First-principles data

r²SCAN+rVV10 run on Ru(0001) [P63/mmc] with a Mg(OH)2(0001) [P-3m1] overlayer (remark: this method missed its lab check) finished: out-of-plane static dielectric constant of the film = 4.21
r²SCAN+rVV10 run on 1L-SnS2 with a SiO2(101) [P41212] overlayer, which rearranged (remark: this method missed its lab check) finished: out-of-plane static dielectric constant of the film = 4.06
r²SCAN+rVV10 run on W(110) [Im-3m] with a Ca(OH)2(0001) [P-3m1] overlayer (remark: this method missed its lab check) finished: out-of-plane static dielectric constant of the film = 4.32
r²SCAN+rVV10 run on NbN(100) [Fm-3m] with an YF3(010) [Pnma] overlayer (remark: this method missed its lab check) finished: out-of-plane static dielectric constant of the film = 8.95
r²SCAN+rVV10 run on Cu(100) [Fm-3m] with a HfSiO4(101) [I41/amd] overlayer (remark: this method missed its lab check) finished: out-of-plane static dielectric constant of the film = 11.5
r²SCAN+rVV10 run on 1L-ZrS2 with a BN(0001) [P63/mmc] overlayer (remark: this method missed its lab check) finished: out-of-plane static dielectric constant of the film = 3.24
r²SCAN+rVV10 run on 1L-MoS2 with a Nb2O5(100) [C2/c] overlayer (remark: it rests on a soft mode; this method missed its lab check) finished: out-of-plane static dielectric constant of the film = 39.5
r²SCAN+rVV10 run on 1L-GaSe with a BaF2(111) [Fm-3m] overlayer (remark: this method missed its lab check) finished: out-of-plane static dielectric constant of the film = 7.39
r²SCAN+rVV10 run on FeCo(110) [Pm-3m] with a CaZrO3(100) [Pnma] overlayer (remark: this method missed its lab check) finished: out-of-plane static dielectric constant of the film = 27.9
r²SCAN+rVV10 run on NiAl(110) [Pm-3m] with a SiO2(100) [P41212] overlayer (remark: this method missed its lab check) finished: out-of-plane static dielectric constant of the film = 4.11
r²SCAN+rVV10 run on P-3m1 Ca(OH)2(0001) on P63/mmc Ru(0001) (remark: this method missed its lab check) finished: out-of-plane static dielectric constant of the film = 4.31
r²SCAN+rVV10 run on Co(10-10) [P63/mmc] with a LaOCl(001) [P4/nmm] overlayer (remark: this method missed its lab check) finished: out-of-plane static dielectric constant of the film = 10.5
r²SCAN+rVV10 run on P42/nmc ZrO2(001) on Im-3m Nb(100) (remark: this method missed its lab check) finished: out-of-plane static dielectric constant of the film = 17.5
r²SCAN+rVV10 run on TaN(100) [Fm-3m] with an AlF3(01-12) [R-3c] overlayer (remark: this method missed its lab check) finished: out-of-plane static dielectric constant of the film = 4.87
r²SCAN+rVV10 run on Ir(111) [Fm-3m] with a Nb2O5(100) [C2/c] overlayer (remark: it rests on a soft mode; this method missed its lab check) finished: out-of-plane static dielectric constant of the film = 39.8
r²SCAN+rVV10 run on Pnma YScO3(100) on P42/mnm IrO2(100) (remark: this method missed its lab check) finished: out-of-plane static dielectric constant of the film = 20.2